* MoN (P63/mmc, no. 194), shear strain of +4.5% between the [0001] and [11-20] directions: MACE-MPA-0 (machine-learned potential) E_strained − E_unstrained 12.15 meV per atom, tangential stress 8.634 GPa
* In5GaN2As4 (Cm, no. 8), -3% (010) biaxial strain, out-of-plane dimension fixed: PET-OMAD-S (machine-learned potential) E_strained − E_unstrained 20.95 meV per atom, average in-plane stress (tensile positive) -5.175 GPa
* PdInF6 (P-1, no. 2), -1.2% uniaxial strain parallel to [100]: GGA-PBEsol E_strained − E_unstrained 0.469 meV per atom, σ (uniaxial, tension positive) -0.241 GPa
* InGa5P2Sb4 (P3m1, no. 156), ε_biax = +1.5% in the (0001) plane: SOGGA E_strained − E_unstrained 4.256 meV per atom, average in-plane stress (tensile positive) 1.791 GPa